crystal; space group; case; method; result
Co2RuTa; P4/mmm; +2.4% axial strain along [100] at fixed cross-section; BEEF-vdW; "DOS near EF (about ±0.2 eV) 1.117 states/eV per atom; Fermi velocity averaged over the Fermi surface 2.983 10⁵ m/s; strain energy 7.759 meV atom⁻¹; axial stress under uniaxial loading (tensile positive) 7.955 GPa"
Ag2I6Ir; R-3; -; BEEF-vdW; DOS near EF (about ±0.2 eV) 1.184 states/eV per atom